With ωB97M-V/SMD//B3LYP-D4 with 12 explicit outer waters plus a DLPNO-CCSD(T) correction found without them, we obtain for the aqueous equilibrium [Ga(H2O)6]³⁺ + CH4N2S ⇌ [Ga(CH4N2S)(H2O)5]³⁺ + H2O (ligand, in any protonation state: thiourea) (remark: the same calculation in ωB97M-V/SMD missed its lab check; the method's mean absolute error on like measurements is 2.3 log units; a structure keeps a stray imaginary mode) a log₁₀ K_bind (25 °C) of -2.2. Calculations on isolated Au adatom on an unsupported 1T-ZrSe2 monolayer with dielectric-dependent range-separated hybrid r2SCAN (remark: such values missed their lab check) yield a transition level ε(+/0) measured from the VBM of 1.21 eV, a transition level ε(+/0) measured down from the CBM of 0.61 eV, a vacuum-referenced (+1/0) charge transition level of -5.29 eV, a transition level ε(0/-) measured from the VBM of 1.43 eV, a transition level ε(0/-) measured down from the CBM of 0.40 eV and a vacuum-referenced (0/-1) charge transition level of -5.07 eV.